DFT results

Q: What does rev-vdW-DF2 give for the decomposition of adsorbed SiH2Cl2 to adsorbed SiHCl2 and adsorbed H on silicon-terminated TiSi(210) (indexed with b < c < a) (remark: not checked against measurements)?
A: The reaction energy E_rxn, non-interacting separate adsorbates is -0.18 eV.